DFT (r2SCAN) gives a Ga atom (bonded to 4 O; 3.96 Å from the defect) at interstitial H (charge -1; as a hydroxyl; nearest metals Ga at 2.3 Å, Zn at 2.4 Å, In at 2.6 Å, Zn at 2.9 Å and In at 3.0 Å) in InGaZnO4 in a low-density amorphous state at 4.75 g/cm³ (remark: not checked against measurements; a learned potential made the glass; metals trap two of the electrons, and in HSE06 such forms are almost never as stable as charge +1; without the cell's charged background, about 0.2 eV higher per unit of positive charge; with the core hole its sign may differ) an initial-state Ga 1s binding-energy shift (relative to its element's mean in the defect-free film) of 0.13 eV and an initial-state Ga 1s binding-energy shift (relative to the same atom without the defect) of -0.26 eV.
DFT (r2SCAN) gives a Ga atom (bonded to 4 O; 2.99 Å from the defect) at an O vacancy (charge +2; the missing O was bonded to 3 Ga; nearest metals Ga at 2.6 Å, Ga at 2.8 Å, Ga at 2.8 Å, Ga at 3.0 Å and Ga at 3.2 Å) in glassy Ga2O3 (remark: not checked against measurements; a learned potential made the glass; without the cell's charged background, about 0.2 eV higher per unit of positive charge; with the core hole its sign may differ) an initial-state Ga 1s binding-energy shift (relative to its element's mean in the defect-free film) of 0.37 eV and an initial-state Ga 1s binding-energy shift (relative to the same atom without the defect) of 0.17 eV.
DFT (r2SCAN) gives a Ga atom (neighbours O at 1.89, 1.92, 1.96, 2.03 and 2.06 Å; nearest metal In at 3.09 Å; 2.54 Å from the defect) at interstitial H (charge +1; as a hydroxyl; nearest metals Ga at 2.5 Å, Ga at 2.7 Å, In at 2.7 Å, In at 2.7 Å and Ga at 2.8 Å) in amorphous indium gallium oxide with an atomic In:Ga ratio of 1:1 (remark: not checked against measurements; a learned potential made the glass; without the cell's charged background, about 0.2 eV higher per unit of positive charge; with the core hole its sign may differ) an initial-state Ga 1s binding-energy shift (relative to its element's mean in the defect-free film) of 0.55 eV and an initial-state Ga 1s binding-energy shift (relative to the same atom without the defect) of 0.31 eV.
DFT (r2SCAN) gives a Ga atom (with a share of the trapped electrons; neighbours O at 1.90, 1.92 and 1.95 Å; nearest metal Ga at 2.40 Å; 1.79 Å from the defect) at an O vacancy holding one H (charge -1; as H on metal; the missing O was bonded to 3 Ga; nearest metals Ga at 1.6 Å, Ga at 1.8 Å, Ga at 2.1 Å, Ga at 3.4 Å and Ga at 3.6 Å) in amorphous In-Ga-Zn-O (In:Ga:Zn = 1:3:2) (remark: not checked against measurements; a learned potential made the glass; metals trap two of the electrons, and in HSE06 such forms are almost never as stable as charge +1; without the cell's charged background, about 0.2 eV higher per unit of positive charge; with the core hole its sign may differ) an initial-state Ga 1s binding-energy shift (relative to its element's mean in the defect-free film) of -0.19 eV and an initial-state Ga 1s binding-energy shift (relative to the same atom without the defect) of -0.60 eV.
DFT (r2SCAN) predicts that a Ga atom (bonded to 4 O; 3.81 Å from the defect) at interstitial H (charge -1; as H on metal; nearest metals Zn at 1.7 Å, Ga at 1.7 Å, Zn at 3.1 Å, Ga at 3.2 Å and Zn at 3.2 Å) in amorphous Ga-Zn oxide (Ga:Zn = 5:1) (remark: not checked against measurements; a learned potential made the glass; usually not the lowest form at this charge; includes a lasting rearrangement of the glass; without the cell's charged background, about 0.2 eV higher per unit of positive charge; with the core hole its sign may differ) has an initial-state Ga 1s binding-energy shift (relative to its element's mean in the defect-free film) of 0.14 eV and an initial-state Ga 1s binding-energy shift (relative to the same atom without the defect) of -0.01 eV.
DFT (r2SCAN) predicts that a Ga atom (bonded to 4 O; 3.00 Å from the defect) at interstitial H (charge -1; as a hydroxyl; nearest metals In at 2.6 Å, Ga at 2.8 Å, Ga at 2.8 Å, In at 2.9 Å and Ga at 3.0 Å) in amorphous indium gallium oxide with an atomic In:Ga ratio of 3:1 (remark: not checked against measurements; a learned potential made the glass; it may ionize in a larger cell; metals trap two of the electrons, and in HSE06 such forms are almost never as stable as charge +1; without the cell's charged background, about 0.2 eV higher per unit of positive charge; with the core hole its sign may differ) has an initial-state Ga 1s binding-energy shift (relative to its element's mean in the defect-free film) of 0.03 eV and an initial-state Ga 1s binding-energy shift (relative to the same atom without the defect) of -0.11 eV.